DFT results

With DFT (r2SCAN), we obtain for an O atom (neighbours Ga at 1.82 Å (which has 3 O), Ga at 1.89 Å (4 O), In at 2.11 Å (6 O); 2.33 Å from the defect) at an O vacancy (charge +1; the missing O was bonded to 1 In, 1 Ga and 2 Zn; nearest metals Ga at 1.8 Å, Zn at 2.1 Å, In at 2.3 Å, Zn at 2.7 Å and Ga at 3.5 Å) in amorphous InGaZnO4 (cooled at 270 K/ps) (remark: a learned potential made the glass; it may ionize in a larger cell; this form is never the stable one in HSE06) an integrated s spin density within the atom's PAW sphere of 0.007 electrons and a l = 1 projected spin population in the atom's PAW augmentation sphere of 0.033 electrons.